DFT results

DFT (r2SCAN) predicts that Sc segregated to a substitutional site at the Σ5 (310)[001] STGB in fcc Cu (0.20 nm² of GB area per Sc atom, stretched perpendicular to the GB plane at 0 K, in-plane lattice parameters fixed, bicrystal of 40 sites, 3.6 Å minimum width, GBs 12 Å apart, strain measured from the undoped bicrystal length, tension taken as positive) (remark: not fully relaxed) has a normal stress σ<sub>n</sub> (ε = 23.25%) of 12.8 GPa, a normal stress σ<sub>n</sub> (ε = 24%) of 13.0 GPa, a normal stress σ<sub>n</sub> (ε = 27%) of 12.8 GPa and a normal stress σ<sub>n</sub> (ε = 30%) of 12.2 GPa.